DFT results

Fe4Co3 (space group I4/mmm) by EAM (force field) (remark: without LO-TO splitting) => highest zone-center phonon frequency 285 cm⁻¹
V₂Ru₃Ge₂ (space group #160) by PET-OMAD-S (machine-learned potential) (remark: without LO-TO splitting) => highest zone-center phonon frequency 286 cm⁻¹
ordered Zr₀.₇₅Ti₀.₂₅As (space group #156) by MACE-MPA-0 (machine-learned potential) (remark: without LO-TO splitting) => highest zone-center phonon frequency 234 cm⁻¹
La5IrGa2 (space group Pbam) by DFT (PBEsol) (remark: without LO-TO splitting) => highest zone-center phonon frequency 141 cm⁻¹
Pt₆NiZn₂ (space group #69) by PET-OMat-S (machine-learned potential) (remark: without LO-TO splitting) => highest zone-center phonon frequency 223 cm⁻¹
La₆In₂N (space group #225) by DFT (PBEsol) (remark: without LO-TO splitting) => highest zone-center phonon frequency 317 cm⁻¹
Pb₄SnSSe₄ (space group #160) by PET-MAD-S 1.6 (machine-learned potential) (remark: without LO-TO splitting) => highest zone-center phonon frequency 210 cm⁻¹
ordered Mg₀.₂Cd₀.₈Se₀.₄Te₀.₆ (space group #160) by DFT (PBEsol) (remark: without LO-TO splitting) => highest zone-center phonon frequency 272 cm⁻¹
Ca2MgNi2 (space group Immm) by PET-OMat-S (machine-learned potential) (remark: without LO-TO splitting) => highest zone-center phonon frequency 255 cm⁻¹
CaPt₃Si (space group #107) by DFT (PBEsol) (remark: without LO-TO splitting) => highest zone-center phonon frequency 477 cm⁻¹
K₂TlPO₄ (space group #44) by DFT (PBEsol) (remark: without LO-TO splitting) => highest zone-center phonon frequency 992 cm⁻¹
MnRhP (space group #62) by DFT (PBEsol) (remark: without LO-TO splitting) => highest zone-center phonon frequency 471 cm⁻¹
Hf2ZrIrAu2Al3 (space group Amm2) by MACE-MPA-0 (machine-learned potential) (remark: without LO-TO splitting) => highest zone-center phonon frequency 340 cm⁻¹
Hf₃Ru₂Ir (space group #123) by PET-OMat-S (machine-learned potential) (remark: without LO-TO splitting) => highest zone-center phonon frequency 191 cm⁻¹
CsMo3Te3 (space group P63/m) by DFT (PBEsol) (remark: without LO-TO splitting) => highest zone-center phonon frequency 272 cm⁻¹
ordered MoSe₁.₅Te₀.₅ (space group #12) by rVV10 (remark: without LO-TO splitting) => highest zone-center phonon frequency 316 cm⁻¹